Calculations on Al$_5$GeP$_4$ (112) in I$\bar{4}$, tetragonal with DFT-PBEsol yield a surface energy γ of 0.85 J/m^2.
Calculations on Zr$_{24}$AsO$_{47}$ (001) in P1, triclinic with DFT-r2SCAN yield a surface energy γ of 1.13 J/m^2.